DFT results

Within ωB97X-D3(BJ), the reactant complex (RC) for the ligand-exchange reaction IrF6 + TiCl4 → IrClF5 + TiCl3F in the gas phase (spin-3/2 state) is found to have an Ir–F distance (bond broken in the reaction) of 2.02 angstrom, a Mayer bond order for the iridium–fluorine bond that undergoes cleavage in the reaction of 0.41, a Ti–Cl distance (bond broken in the reaction) of 2.43 angstrom, a Mayer bond order for the titanium–chlorine bond that undergoes cleavage in the reaction of 0.64, a r(Ir–Cl) for the bond made in the reaction of 3.95 angstrom and a Mayer bond order of the Ir–Cl bond formed in the reaction of 0.00.

Within PBEsol ΔSCF on r2SCAN geometries, a nearest-neighbor O_{i}–N_{C} pair in 4H-SiC (4H polytype, charge +1, on the C site with 4 Si at 1.88 to 1.90 Å, atom: Si with 1 O at 1.59 Å, 2 C at 1.82 Å and 1 N at 1.88 Å, 1.6 Å from the defect) (remark: such values missed their lab check; the frozen core may make Si's shifts 10 to 20% too large) is found to have a Si 2p core-level shift relative to the same site in the perfect crystal of 1.29 eV and a Si 2p binding energy minus its site-averaged value in the defect-free lattice of 1.31 eV.